Calculated properties

When an O atom (bonded to 2 In and 1 Ga at 1.88 to 2.18 Å) in In-Ga-Zn oxide (amorphous, 2:2:1 metal atomic ratio) (defect-free, melt-quenched sample 1) is calculated with r²SCAN with semicore states (remark: such values missed their lab check; a learned potential made the glass), the quadrupole coupling C_Q of ¹⁷O is 4.97 MHz.
When gaseous NS (name: nitrogen monosulfide) is calculated with r²SCAN-D4//ωB97X-D3(BJ) (remark: not checked against measurements), the vertical ionization energy is 9.21 eV, the adiabatic ionization energy is 9.14 eV, the vertical electron affinity is 1.22 eV and the anion vertical detachment energy is 1.60 eV.
We ran r²SCAN+rVV10//rev-vdW-DF2 on the surface reaction BH₂OH_ads → BHOH_ads + H_ads on single-crystal W(110) (remark: not checked against measurements) and found that its reaction energy (each species adsorbed separately) is -0.19 eV.
We ran HSE06 (relaxed in HSE06) on oxygen vacancy in amorphous In–Ga–Zn–O (In:Ga:Zn = 3:2:1) (site mean) (remark: a learned potential made the glass; not checked against measurements; the RPA puts such levels lower in energy; some of its traps are shallow in r2SCAN, and may ionise in a larger cell) and found that its transition level below conduction band (+2/0) is -0.22 eV, its transition level below conduction band (+2/0, after any downhill hop at each charge) is -0.42 eV and its transition level below conduction band (+2/0, with both charges kept at one site) is -0.08 eV.
When the reaction Ru(chd)(CO)3* → Ru(chd)(CO)2* + CO* on Al-terminated RuAl(100) (chd: 1,3-cyclohexadiene) is calculated with RPBE//rev-vdW-DF2 (remark: DFT didn't follow the whole path), the energy of the transition state relative to the gas-phase reactant is 0.92 eV.
We ran HSE06 on an As-for-Sc substitution in bixbyite Sc₂O₃ (Wyckoff 8a site, 6-fold coordinated by O, mean neighbour distance 2.12 Å) (remark: the host's gap may be too narrow) and found that its transition level above valence band (+2/0) is 3.01 eV and its transition level below conduction band (+2/0) is 2.71 eV.
We ran HISS on an As-for-N substitution in beta-Si₃N₄ (N sublattice position coordinated by 3 Si atoms, mean separation 1.74 Å, total spin magnetization 1 μB (charge state -1), 0 μB (charge state -2), metastable state of the -1 defect) (remark: one charge is never the lowest (negative U); this method missed its lab check) and found that its transition level above valence band (-1/-2) is 4.23 eV and its transition level below conduction band (-1/-2) is 2.40 eV.
We ran r2SCAN on an O atom (bonded to 2 In and 2 Zn; 3.65 Å from the defect) at an O vacancy holding one H (charge +1; as H on metal; the missing O was bonded to 1 In and 3 Zn; nearest metals Zn at 1.9 Å, Zn at 1.9 Å, Zn at 2.3 Å, In at 2.4 Å and Ga at 3.6 Å) in amorphous InGaZnO₄ quenched at 270 K/ps (remark: such values missed their lab check; a learned potential made the glass) and found that its quadrupole coupling C_Q of ¹⁷O is 1.74 MHz and its field-gradient asymmetry η is 0.63.